At the hybrid DFT (HSE06) level, substitutional cobalt on the zinc site in ZnO (charge +1, spin 2, about Cs symmetry, nucleus: Zn with 4 O at 1.96 to 2.02 Å, 3.24 Å from the atom with the most spin) (remark: the isotropic part lacks core polarization) shows an isotropic hyperfine coupling constant of ⁶⁷Zn of 0.22 MHz and a ⁶⁷Zn dipolar hyperfine coupling T (A∥ = a_iso + 2T) of 0.27 MHz.